Relaxed structures from a DFT study of O on N's site at the threading edge (a-type) dislocation in GaN (P63mc)

They can include metastable forms and reference structures, such as a clean host or a free molecule. Learned potentials proposed many of the starting structures, and made any amorphous part.

The defect in the dipole's cell (Ga340N339O, charge +1), relaxed in r2SCAN:
680
Lattice="27.1075 0 -0.0001 1.6682 27.6389 -0.0003 0 0 10.3674" pbc="T T T"
Ga 19.481 0.195 0
Ga 22.838 0.233 -0.001
Ga 16.121 0.286 0
Ga 26.235 0.381 -0.001
Ga 12.72 0.482 0
Ga 2.538 0.556 -0.001
Ga 5.942 0.698 -0.001
Ga 9.316 0.67 0
Ga 6.072 14.634 0
Ga 9.155 14.633 0
Ga 1.456 17.224 -0.001
Ga 13.758 17.232 0.001
Ga 7.612 17.348 0.032
Ga 4.505 17.368 0.011
Ga 10.717 17.372 0.012
Ga 18.454 19.75 0
Ga 26.868 19.94 -0.001
Ga 15.444 19.963 0.001
Ga 2.863 20.088 0.002
Ga 12.352 20.105 0.004
Ga 5.963 20.207 0.029
Ga 9.26 20.214 0.031
Ga 21.128 22.329 0.043
Ga 24.713 22.53 0.002
Ga 17.571 22.565 0.004
Ga 14.199 22.766 0
Ga 4.316 22.862 0.001
Ga 7.614 22.923 0.009
Ga 10.903 22.889 0.002
Ga 19.437 25.135 0.005
Ga 22.845 25.11 0.005
Ga 16.014 25.345 0.002
Ga 26.275 25.283 0.002
Ga 2.571 25.461 0
Ga 12.627 25.535 0
Ga 5.944 25.595 0
Ga 9.283 25.625 0.001
Ga 21.164 19.18 0.123
N 18.025 8.426 1.945
N 21.158 8.38 1.945
N 24.297 8.43 1.944
N 14.929 8.563 1.945
N 27.403 8.573 1.943
N 3.318 8.8 1.934
N 11.912 8.779 1.937
N 6.134 9.197 1.884
N 9.095 9.177 1.888
N 19.625 11.174 1.936
N 22.693 11.173 1.936
N 16.585 11.306 1.938
N 25.739 11.305 1.937
N 1.626 11.537 1.936
N 13.596 11.53 1.938
N 4.561 11.833 1.921
N 10.665 11.82 1.923
N 7.617 11.946 1.917
N 21.158 13.918 1.924
N 18.143 14.032 1.929
N 24.178 14.021 1.928
N 15.175 14.288 1.938
N 27.149 14.282 1.936
N 3.021 14.526 1.935
N 12.2 14.524 1.936
N 6.072 14.666 1.934
N 9.156 14.665 1.935
N 19.674 16.714 1.912
N 22.644 16.697 1.91
N 16.751 17.039 1.936
N 25.568 17.02 1.933
N 1.456 17.245 1.939
N 13.759 17.256 1.941
N 4.514 17.386 1.947
N 7.613 17.444 1.942
N 10.708 17.391 1.948
N 21.166 19.48 1.915
N 18.419 19.778 1.93
N 23.898 19.754 1.927
N 15.421 19.976 1.941
N 26.893 19.95 1.938
N 2.886 20.087 1.945
N 12.33 20.107 1.947
N 6.039 20.162 1.946
N 9.185 20.17 1.947
N 19.482 0.17 1.967
N 22.837 0.203 1.965
N 16.123 0.257 1.967
N 26.235 0.343 1.962
N 12.722 0.448 1.967
N 2.537 0.518 1.964
N 9.316 0.644 1.97
N 5.942 0.67 1.97
N 17.84 2.917 1.961
N 21.154 2.889 1.96
N 24.484 2.947 1.96
N 14.498 3.033 1.963
N 0.751 3.084 1.96
N 11.096 3.234 1.968
N 4.169 3.272 1.966
N 7.635 3.446 1.981
N 19.528 5.624 1.955
N 22.788 5.631 1.954
N 16.264 5.697 1.957
N 26.069 5.716 1.955
N 12.962 5.849 1.962
N 2.287 5.878 1.959
N 9.559 6.122 1.973
N 5.704 6.152 1.971
N 21.132 22.315 2.001
N 17.564 22.539 1.968
N 24.723 22.502 1.966
N 14.186 22.745 1.96
N 28.119 22.696 1.957
N 4.332 22.83 1.957
N 7.614 22.892 1.962
N 10.887 22.861 1.959
N 19.44 25.109 1.976
N 22.844 25.084 1.975
N 26.277 25.246 1.965
N 16.013 25.313 1.967
N 2.575 25.424 1.961
N 12.623 25.506 1.964
N 5.944 25.563 1.963
N 9.281 25.596 1.964
Ga 19.491 2.022 2.591
Ga 16.149 2.108 2.591
Ga 22.827 2.052 2.59
Ga 26.197 2.183 2.591
Ga 12.762 2.297 2.593
Ga 2.494 2.361 2.593
Ga 5.927 2.534 2.596
Ga 9.336 2.508 2.597
Ga 21.158 4.731 2.589
Ga 17.879 4.76 2.589
Ga 24.445 4.788 2.589
Ga 0.661 4.92 2.589
Ga 14.579 4.875 2.59
Ga 4.055 5.111 2.593
Ga 11.205 5.076 2.595
Ga 7.644 5.313 2.633
Ga 16.431 7.535 2.591
Ga 19.577 7.464 2.59
Ga 22.742 7.47 2.59
Ga 25.898 7.552 2.59
Ga 1.9 7.699 2.591
Ga 13.332 7.675 2.592
Ga 4.91 7.911 2.59
Ga 10.319 7.888 2.592
Ga 21.159 10.211 2.589
Ga 18.069 10.259 2.59
Ga 24.253 10.263 2.589
Ga 15.022 10.402 2.59
Ga 27.307 10.41 2.589
Ga 3.194 10.637 2.586
Ga 12.031 10.62 2.587
Ga 6.113 10.982 2.585
Ga 9.114 10.968 2.586
Ga 19.623 12.994 2.586
Ga 22.693 12.992 2.586
Ga 16.591 13.137 2.588
Ga 25.733 13.133 2.587
Ga 1.603 13.377 2.586
Ga 13.617 13.373 2.587
Ga 4.576 13.638 2.59
Ga 10.648 13.629 2.591
Ga 7.614 13.739 2.591
Ga 21.155 15.72 2.579
Ga 18.128 15.849 2.582
Ga 24.19 15.835 2.581
Ga 15.191 16.131 2.587
Ga 27.132 16.122 2.585
Ga 3.014 16.347 2.592
Ga 12.205 16.348 2.594
Ga 6.066 16.475 2.6
Ga 9.159 16.474 2.601
Ga 19.711 18.521 2.566
Ga 22.608 18.499 2.564
Ga 16.854 18.884 2.587
Ga 25.461 18.861 2.585
Ga 1.368 19.078 2.589
Ga 13.843 19.091 2.591
Ga 4.467 19.21 2.598
Ga 10.755 19.217 2.6
Ga 7.614 19.264 2.607
Ga 19.218 21.494 2.577
Ga 23.064 21.459 2.576
Ga 15.807 21.783 2.581
Ga 26.488 21.75 2.579
Ga 2.703 21.914 2.587
Ga 12.508 21.937 2.589
Ga 5.985 22.009 2.596
Ga 9.243 22.017 2.597
Ga 21.138 24.184 2.591
Ga 24.602 24.333 2.588
Ga 17.679 24.375 2.589
Ga 28.02 24.526 2.588
Ga 14.277 24.583 2.589
Ga 4.286 24.672 2.589
Ga 7.617 24.74 2.592
Ga 10.934 24.707 2.591
Ga 22.83 26.947 2.591
Ga 19.458 26.973 2.591
Ga 26.232 27.087 2.591
Ga 16.055 27.16 2.591
Ga 2.534 27.263 2.591
Ga 5.932 27.413 2.591
Ga 12.653 27.357 2.592
Ga 9.292 27.45 2.592
Ga 7.608 8.455 2.713
N 21.159 4.747 4.547
N 17.882 4.775 4.548
N 24.444 4.806 4.546
N 0.655 4.942 4.548
N 16.438 7.531 4.536
N 19.579 7.465 4.537
N 22.741 7.472 4.537
N 25.891 7.551 4.534
N 1.881 7.689 4.529
N 13.35 7.663 4.532
N 4.874 7.886 4.519
N 10.353 7.862 4.522
N 7.606 8.164 4.506
N 18.063 10.248 4.531
N 21.159 10.204 4.531
N 24.259 10.253 4.53
N 15.012 10.384 4.531
N 27.316 10.394 4.529
N 3.204 10.62 4.525
N 12.02 10.601 4.528
N 6.127 10.944 4.502
N 9.098 10.927 4.505
N 19.614 12.979 4.523
N 22.701 12.978 4.522
N 16.571 13.116 4.526
N 25.752 13.114 4.524
N 1.623 13.358 4.528
N 13.597 13.352 4.53
N 4.594 13.62 4.522
N 10.629 13.609 4.524
N 7.614 13.723 4.52
N 21.154 15.695 4.507
N 18.105 15.821 4.514
N 24.212 15.808 4.512
N 15.175 16.109 4.53
N 27.147 16.102 4.528
N 3.033 16.335 4.532
N 12.186 16.333 4.534
N 6.08 16.468 4.537
N 9.145 16.467 4.537
N 22.638 18.443 4.476
N 19.677 18.463 4.48
N 25.455 18.84 4.525
N 16.859 18.861 4.529
N 1.37 19.066 4.536
N 13.841 19.076 4.538
N 4.478 19.21 4.544
N 10.744 19.214 4.545
N 2.705 21.922 4.55
N 19.491 2.042 4.555
N 16.147 2.131 4.556
N 22.829 2.075 4.553
N 26.199 2.214 4.552
N 12.757 2.326 4.559
N 2.496 2.392 4.556
N 9.332 2.53 4.567
N 5.928 2.555 4.566
N 14.583 4.893 4.55
N 4.05 5.137 4.557
N 11.207 5.1 4.559
N 7.64 5.325 4.592
N 7.614 19.259 4.553
N 19.212 21.518 4.565
N 23.07 21.489 4.563
N 15.809 21.791 4.554
N 26.486 21.762 4.552
N 12.506 21.942 4.551
N 5.985 22.005 4.553
N 9.244 22.012 4.554
N 21.137 24.194 4.573
N 17.675 24.405 4.56
N 24.604 24.367 4.558
N 14.272 24.605 4.556
N 28.023 24.555 4.553
N 4.289 24.691 4.553
N 7.619 24.749 4.554
N 10.931 24.721 4.554
N 19.456 26.995 4.562
N 22.831 26.968 4.561
N 26.236 27.12 4.555
N 16.049 27.189 4.558
N 2.538 27.294 4.554
N 5.936 27.436 4.557
N 12.647 27.382 4.559
N 9.29 27.469 4.559
Ga 19.481 0.195 5.184
Ga 22.838 0.233 5.183
Ga 16.121 0.286 5.184
Ga 26.235 0.381 5.183
Ga 12.72 0.483 5.183
Ga 2.537 0.556 5.183
Ga 5.942 0.697 5.183
Ga 9.316 0.67 5.183
Ga 17.84 2.938 5.181
Ga 21.155 2.91 5.181
Ga 24.484 2.974 5.18
Ga 0.749 3.116 5.18
Ga 14.499 3.059 5.18
Ga 4.168 3.308 5.179
Ga 11.096 3.266 5.18
Ga 7.635 3.458 5.182
Ga 19.53 5.634 5.178
Ga 22.786 5.642 5.178
Ga 16.27 5.705 5.177
Ga 26.063 5.728 5.175
Ga 2.279 5.889 5.17
Ga 12.97 5.857 5.172
Ga 9.558 6.144 5.169
Ga 5.704 6.179 5.168
Ga 18.026 8.417 5.18
Ga 21.159 8.376 5.18
Ga 24.296 8.424 5.179
Ga 14.934 8.546 5.181
Ga 27.398 8.559 5.179
Ga 3.308 8.776 5.178
Ga 11.921 8.753 5.18
Ga 6.163 9.139 5.155
Ga 9.062 9.116 5.158
Ga 19.621 11.159 5.18
Ga 22.697 11.158 5.18
Ga 16.576 11.285 5.181
Ga 25.748 11.285 5.18
Ga 1.633 11.512 5.177
Ga 13.588 11.503 5.178
Ga 4.578 11.8 5.174
Ga 10.647 11.785 5.175
Ga 7.617 11.914 5.173
Ga 21.158 13.895 5.178
Ga 18.129 14.005 5.179
Ga 24.191 13.996 5.179
Ga 15.162 14.261 5.178
Ga 27.162 14.257 5.177
Ga 3.032 14.5 5.18
Ga 12.188 14.497 5.181
Ga 6.076 14.639 5.181
Ga 9.152 14.637 5.182
Ga 19.659 16.668 5.177
Ga 22.658 16.653 5.175
Ga 16.745 17.016 5.178
Ga 25.573 16.999 5.177
Ga 1.457 17.226 5.182
Ga 13.757 17.234 5.183
Ga 4.511 17.372 5.185
Ga 7.613 17.42 5.185
Ga 10.71 17.376 5.186
Ga 23.859 19.728 5.182
Ga 18.455 19.75 5.184
Ga 26.867 19.941 5.183
Ga 15.445 19.964 5.184
Ga 2.866 20.089 5.185
Ga 12.349 20.106 5.186
Ga 6.022 20.174 5.185
Ga 9.202 20.18 5.186
Ga 21.128 22.329 5.226
Ga 24.713 22.53 5.186
Ga 17.571 22.565 5.187
Ga 28.105 22.723 5.182
Ga 14.199 22.767 5.183
Ga 4.32 22.857 5.183
Ga 7.614 22.916 5.184
Ga 10.899 22.884 5.184
Ga 19.438 25.135 5.189
Ga 22.845 25.11 5.189
Ga 16.014 25.345 5.186
Ga 26.274 25.283 5.185
Ga 2.571 25.461 5.183
Ga 12.627 25.535 5.183
Ga 5.943 25.594 5.183
Ga 9.283 25.623 5.184
Ga 21.164 19.18 5.307
N 22.837 0.203 7.149
N 26.235 0.344 7.146
N 2.537 0.518 7.147
N 17.84 2.917 7.145
N 21.154 2.889 7.143
N 24.484 2.947 7.143
N 14.498 3.033 7.147
N 0.751 3.084 7.144
N 4.169 3.272 7.15
N 19.528 5.624 7.138
N 22.788 5.631 7.138
N 16.264 5.697 7.141
N 26.069 5.716 7.139
N 12.962 5.849 7.145
N 2.287 5.877 7.143
N 18.025 8.426 7.129
N 21.158 8.38 7.128
N 24.297 8.43 7.128
N 14.929 8.563 7.128
N 27.403 8.573 7.127
N 3.318 8.799 7.117
N 11.912 8.778 7.121
N 6.134 9.197 7.068
N 9.095 9.176 7.072
N 19.625 11.174 7.12
N 22.693 11.173 7.119
N 16.585 11.306 7.122
N 25.739 11.304 7.12
N 1.625 11.537 7.12
N 13.596 11.53 7.122
N 4.561 11.831 7.105
N 10.666 11.819 7.107
N 7.617 11.944 7.102
N 21.158 13.918 7.108
N 18.143 14.032 7.113
N 24.177 14.02 7.111
N 15.175 14.288 7.121
N 27.149 14.282 7.12
N 3.02 14.526 7.118
N 12.201 14.523 7.12
N 6.072 14.662 7.119
N 9.157 14.661 7.12
N 19.674 16.714 7.096
N 22.644 16.697 7.093
N 16.752 17.039 7.119
N 25.567 17.02 7.117
N 1.455 17.245 7.123
N 13.759 17.256 7.125
N 4.512 17.385 7.127
N 7.613 17.434 7.145
N 10.71 17.391 7.128
N 21.166 19.48 7.099
N 18.419 19.778 7.114
N 23.898 19.754 7.111
N 15.422 19.976 7.125
N 26.891 19.95 7.122
N 2.883 20.088 7.13
N 12.332 20.108 7.133
N 6.031 20.167 7.15
N 24.722 22.502 7.15
N 14.187 22.746 7.144
N 28.118 22.697 7.141
N 4.33 22.832 7.142
N 7.613 22.893 7.143
N 10.888 22.863 7.144
N 26.277 25.247 7.149
N 2.574 25.424 7.144
N 12.624 25.507 7.148
N 5.943 25.563 7.146
N 9.281 25.596 7.148
N 19.482 0.17 7.15
N 16.123 0.257 7.151
N 12.722 0.449 7.151
N 9.316 0.644 7.154
N 5.941 0.67 7.153
N 11.096 3.234 7.152
N 7.635 3.446 7.164
N 9.559 6.122 7.157
N 5.704 6.152 7.154
N 9.192 20.174 7.151
N 21.132 22.315 7.185
N 17.564 22.539 7.152
N 19.44 25.109 7.16
N 22.844 25.084 7.159
N 16.013 25.313 7.151
Ga 19.711 18.521 7.75
Ga 22.608 18.499 7.748
Ga 7.613 19.262 7.692
Ga 19.491 2.022 7.774
Ga 16.149 2.108 7.775
Ga 22.827 2.052 7.774
Ga 26.197 2.183 7.775
Ga 12.762 2.297 7.777
Ga 2.494 2.361 7.777
Ga 5.927 2.534 7.78
Ga 9.336 2.508 7.78
Ga 21.158 4.731 7.773
Ga 17.879 4.76 7.773
Ga 24.445 4.788 7.773
Ga 0.661 4.92 7.773
Ga 14.579 4.875 7.773
Ga 4.055 5.111 7.777
Ga 11.205 5.076 7.779
Ga 7.645 5.313 7.817
Ga 16.431 7.535 7.775
Ga 19.577 7.464 7.774
Ga 22.742 7.47 7.774
Ga 25.898 7.552 7.774
Ga 1.9 7.699 7.774
Ga 13.332 7.675 7.776
Ga 4.91 7.911 7.773
Ga 10.319 7.888 7.776
Ga 21.159 10.211 7.773
Ga 18.069 10.259 7.774
Ga 24.253 10.263 7.773
Ga 15.022 10.402 7.774
Ga 27.307 10.41 7.773
Ga 3.194 10.636 7.769
Ga 12.032 10.62 7.77
Ga 6.112 10.982 7.768
Ga 9.114 10.967 7.769
Ga 19.623 12.994 7.77
Ga 22.693 12.992 7.769
Ga 16.591 13.137 7.771
Ga 25.733 13.133 7.77
Ga 1.603 13.376 7.769
Ga 13.617 13.372 7.77
Ga 4.575 13.637 7.771
Ga 10.649 13.627 7.772
Ga 7.614 13.737 7.773
Ga 21.155 15.72 7.763
Ga 18.128 15.849 7.765
Ga 24.19 15.835 7.764
Ga 15.191 16.131 7.77
Ga 27.131 16.122 7.768
Ga 3.014 16.348 7.773
Ga 12.205 16.348 7.774
Ga 6.063 16.471 7.772
Ga 9.162 16.471 7.773
Ga 16.855 18.884 7.771
Ga 25.46 18.861 7.769
Ga 1.366 19.078 7.771
Ga 13.845 19.091 7.773
Ga 4.463 19.209 7.771
Ga 10.758 19.215 7.773
Ga 19.218 21.494 7.761
Ga 23.064 21.459 7.76
Ga 15.807 21.783 7.765
Ga 26.488 21.751 7.763
Ga 2.703 21.914 7.768
Ga 12.508 21.937 7.77
Ga 5.984 22.011 7.768
Ga 9.244 22.02 7.77
Ga 21.138 24.184 7.774
Ga 24.602 24.334 7.772
Ga 17.679 24.375 7.772
Ga 28.02 24.527 7.771
Ga 14.277 24.583 7.773
Ga 4.285 24.673 7.771
Ga 7.617 24.74 7.773
Ga 10.934 24.708 7.772
Ga 22.83 26.947 7.774
Ga 19.458 26.973 7.775
Ga 26.232 27.088 7.774
Ga 16.055 27.16 7.775
Ga 2.534 27.263 7.774
Ga 5.932 27.413 7.774
Ga 12.653 27.358 7.775
Ga 9.292 27.451 7.775
Ga 7.608 8.454 7.897
N 19.491 2.042 9.738
N 16.146 2.131 9.739
N 22.829 2.075 9.737
N 26.2 2.213 9.736
N 12.757 2.325 9.742
N 2.496 2.392 9.74
N 21.159 4.746 9.73
N 17.882 4.775 9.732
N 24.444 4.806 9.73
N 0.656 4.942 9.731
N 14.583 4.893 9.734
N 4.051 5.137 9.741
N 11.207 5.1 9.743
N 16.438 7.531 9.72
N 19.579 7.465 9.721
N 22.741 7.472 9.72
N 25.891 7.551 9.718
N 1.881 7.69 9.713
N 13.349 7.664 9.716
N 4.874 7.886 9.702
N 10.353 7.863 9.706
N 7.606 8.165 9.69
N 18.063 10.248 9.715
N 21.159 10.204 9.714
N 24.258 10.253 9.714
N 15.012 10.384 9.715
N 27.316 10.394 9.713
N 3.204 10.62 9.709
N 12.02 10.602 9.712
N 6.127 10.946 9.686
N 9.098 10.929 9.689
N 19.614 12.979 9.706
N 22.701 12.978 9.706
N 16.571 13.116 9.709
N 25.752 13.113 9.708
N 1.623 13.358 9.712
N 13.597 13.352 9.714
N 4.593 13.623 9.705
N 10.63 13.611 9.706
N 7.614 13.728 9.704
N 21.155 15.695 9.691
N 18.105 15.821 9.697
N 24.212 15.808 9.695
N 15.175 16.109 9.713
N 27.147 16.102 9.711
N 3.033 16.335 9.715
N 12.185 16.334 9.716
N 6.076 16.479 9.715
N 9.148 16.478 9.716
N 22.639 18.443 9.66
N 19.676 18.463 9.664
N 25.457 18.84 9.709
N 16.857 18.861 9.712
N 1.374 19.064 9.719
N 13.837 19.075 9.721
N 4.49 19.202 9.723
N 10.732 19.207 9.725
O 7.613 19.257 9.729
N 19.211 21.518 9.749
N 23.07 21.488 9.747
N 15.807 21.79 9.738
N 26.488 21.761 9.735
N 2.709 21.92 9.733
N 12.502 21.94 9.735
N 5.997 22 9.732
N 9.232 22.008 9.732
N 17.674 24.405 9.744
N 24.604 24.366 9.742
N 14.271 24.604 9.739
N 28.024 24.554 9.736
N 4.292 24.689 9.735
N 7.618 24.749 9.737
N 10.928 24.72 9.737
N 19.456 26.994 9.746
N 22.831 26.968 9.745
N 26.236 27.12 9.739
N 16.048 27.189 9.742
N 2.539 27.294 9.738
N 5.936 27.436 9.741
N 12.647 27.381 9.743
N 9.29 27.469 9.742
N 9.332 2.53 9.751
N 5.928 2.555 9.75
N 7.64 5.326 9.775
N 21.137 24.193 9.757
Ga 6.163 9.139 10.339
Ga 9.062 9.117 10.342
Ga 17.84 2.938 10.364
Ga 21.155 2.91 10.364
Ga 24.484 2.974 10.363
Ga 0.749 3.116 10.363
Ga 14.499 3.059 10.364
Ga 4.168 3.308 10.363
Ga 11.096 3.266 10.364
Ga 7.635 3.459 10.366
Ga 19.53 5.633 10.362
Ga 22.786 5.642 10.361
Ga 16.27 5.705 10.361
Ga 26.063 5.728 10.359
Ga 2.279 5.89 10.354
Ga 12.97 5.857 10.356
Ga 9.558 6.144 10.353
Ga 5.704 6.179 10.351
Ga 18.026 8.417 10.364
Ga 21.159 8.376 10.363
Ga 24.296 8.424 10.363
Ga 14.934 8.546 10.365
Ga 27.398 8.559 10.363
Ga 3.308 8.776 10.361
Ga 11.921 8.753 10.364
Ga 19.621 11.159 10.364
Ga 22.697 11.158 10.364
Ga 16.576 11.285 10.364
Ga 25.748 11.285 10.363
Ga 1.633 11.512 10.361
Ga 13.588 11.503 10.362
Ga 4.577 11.8 10.358
Ga 10.648 11.785 10.359
Ga 7.617 11.915 10.357
Ga 21.158 13.895 10.362
Ga 18.129 14.005 10.363
Ga 24.191 13.996 10.363
Ga 15.162 14.261 10.362
Ga 27.161 14.257 10.361
Ga 3.031 14.5 10.365
Ga 12.19 14.496 10.366
Ga 19.659 16.668 10.36
Ga 22.658 16.653 10.359
Ga 16.745 17.016 10.362
Ga 25.573 16.999 10.361
Ga 23.86 19.728 10.366
Ga 28.105 22.723 10.366
